DFT results

fcc Ir in Fm-3m by BEEF-vdW → elastic stiffness c33 550 GPa, elastic stiffness c44 247 GPa, elastic stiffness c66 247 GPa [measured: C44 256 GPa (single crystal, 300 K)]
ZnSO4·7H2O in P212121 by DFT-PBEsol → elastic stiffness c33 39.9 GPa, elastic stiffness c44 13.1 GPa, elastic stiffness c66 19.9 GPa
Ca4GdO(BO3)3 in Cm by rVV10 → elastic stiffness c33 160 GPa, elastic stiffness c44 27.8 GPa, elastic stiffness c66 50.9 GPa
CsMnBr3 in P63/mmc by vdW-DF2 → elastic stiffness c33 36.5 GPa, elastic stiffness c44 2.9 GPa, elastic stiffness c66 8.3 GPa [measured: C33 39.3 GPa (single crystal, 298 K, ultrasonic phase comparison), C44 2.9 GPa (single crystal, 298 K, ultrasonic phase comparison)]